DFT results

Compound	Symmetry	Method	Result
Sr4Si2O7F2	P21/c	r2SCAN meta-GGA	bulk over shear modulus 1.83; longitudinal sound speed 5.87 km/s; transverse sound speed 3.30 km/s; mean sound speed 3.67 km/s; Debye temperature 437 K; minimum lattice thermal conductivity 1.1 W/(m K)
TaMnIrGa	No. 216	r2SCAN meta-GGA	electron effective mass 0.33 electron masses